Simulation summary

a-SiO₂ (4.1 OH/nm²), reaction O-[C3H9Si]* + Ru(EtCp)2 → O-Ru(EtCp)* + [C3H9Si]EtCp (Ru(EtCp)2 = bis(ethylcyclopentadienyl)ruthenium) at a full inhibitor layer of hexamethyldisilazane (bound by SiMe3(NHSiMe3) + H* → SiC3H9* + SiC3H11N; 2.8 per nm²), less one molecule per cell,, slab cell with a surface area of 1.45 nm² by optB88-vdW//r2SCAN+rVV10 (remark: not checked against measurements; a higher saddle may lie on the way; from a constrained structure, not a true saddle; one patch of a glass that a learned potential made; the slab has a lower form) → ΔETS (vs. separated reactants) 2.72 eV, activation energy Ea referenced to the adsorbed state 3.71 eV
bare (110) face of tungsten, reaction Mo(CO)6 → Mo(CO)5* + CO* at a full inhibitor layer of butylamine (bound by BuNH2 → C4H10N* + ½ H2; 6.1 per nm²), less one molecule per cell,, slab cell with a surface area of 1.48 nm² by rev-vdW-DF2//r2SCAN+rVV10 (remark: not checked against measurements; the inhibitors move aside, over an unknown barrier; the top may be a constrained point on the way into the layer) → ΔETS (vs. separated reactants) 2.83 eV, TS energy on the inhibited surface relative to that on the uninhibited surface, each at its best site 7.67 eV
bare (0001) face of ruthenium, reaction Ru(tmm)(CO)3 → Ru(tmm)(CO)2* + CO* (Ru(tmm)(CO)3 = tricarbonyl(trimethylenemethane)ruthenium) at a full inhibitor layer of ethanethiol (bound by EtSH → C2H5S* + ½ H2; 6.3 per nm²), less one molecule per cell,, slab cell with a surface area of 1.57 nm² by r2SCAN+rVV10 (remark: not checked against measurements; the inhibitors move aside, over an unknown barrier; the top may be a constrained point on the way into the layer) → ΔETS (vs. separated reactants) 1.29 eV, TS energy on the inhibited surface relative to that on the uninhibited surface, each at its best site 5.23 eV
amorphous Si3N4 with 4.3 NH2 and 4.3 NH per nm², reaction N-H* + Ru(EtCp)2 → N-Ru(EtCp)* + EtCpH (Ru(EtCp)2 = bis(ethylcyclopentadienyl)ruthenium) at a full inhibitor layer of benzotriazole (bound by benzotriazole + NH2* → C6H4N3* + NH3; 3.4 per nm²), less one molecule per cell,, 1.16 nm² cell by r2SCAN+rVV10 (remark: not checked against measurements; its edge-sharing tetrahedra may be unusually reactive; one patch of a glass that a learned potential made; the slab has a lower form) → ΔETS (vs. separated reactants) 1.93 eV, activation energy Ea referenced to the adsorbed state 3.03 eV, TS energy on the inhibited surface relative to that on the uninhibited surface, each at its best site 0.32 eV, reaction energy from the separated reactants to the adsorbed products 1.05 eV, reaction energy from the separated reactants to the separated products 1.94 eV
bare (111) face of copper, reaction [I]* + Ru(EtCp)2 → EtCp* + [I]Ru(EtCp) (Ru(EtCp)2 = bis(ethylcyclopentadienyl)ruthenium) at a full inhibitor layer of iodoethane (bound by EtI → C2H5* + I*; 2.7 per nm²), less one molecule per cell,, slab cell with a surface area of 1.48 nm² by optB88-vdW//r2SCAN+rVV10 (remark: not checked against measurements; an unconfirmed saddle) → ΔETS (vs. separated reactants) 0.85 eV, activation energy Ea referenced to the adsorbed state 2.08 eV
a-Al₂O₃ (7.2 OH/nm²), reaction O-[C3H9Si]* + MoO2Cl2 → O-MoOCl2(O[C3H9Si])* at a full inhibitor layer of (dimethylamino)trimethylsilane (bound by SiMe3(NMe2) + H* → SiC3H9* + C2H7N; 2.7 per nm²), slab cell with a surface area of 1.11 nm² by HSE06-D3(BJ)//r2SCAN+rVV10 (remark: not checked against measurements; one patch of a glass that a learned potential made; the slab has a lower form) → ΔETS (vs. separated reactants) 0.42 eV, activation energy Ea referenced to the adsorbed state 1.27 eV, reaction energy from the separated reactants to the adsorbed products -1.43 eV